Compound; System; Functional; Remark; Fraction of sites where charge state +1 has the lowest formation energy [%]
H_O in a-InTiO (In:Ti = 5:1); sample size 11 (sites that can act as electron traps), Fermi level at E_C; HSE; "a learned potential made the glass; not checked against measurements; single trapped electrons weren't searched, and may be lower in hybrids"; 100
O vacancy occupied by a single H atom in amorphous In-Ga-Sn-O (In:Ga:Sn = 1:1:1); sample size 6 (sites that can act as electron traps), Fermi level at E_C; DD-PBE0; "a learned potential made the glass; not checked against measurements"; 100